First-principles data

[PBE] magnesium metasilicate (space group C2/m, No. 12), (100) facet, 20.7 Å film (remark: doubtful: it includes the strain energy of another functional's geometry): γ_surf = 0.84 J/m²
[HSE06] Cu2WP2Cl2, freestanding sheet (remark: doubtful): IP = 5.05 eV
[PBE] K4SeS4 (space group P-43m): average electron effective mass = 1.47 m₀
[PET-OMAD-S+D3(BJ) (machine-learned potential)] Cd2ZnCl6 (space group C2/m, No. 12): formation enthalpy = -1.17 eV/atom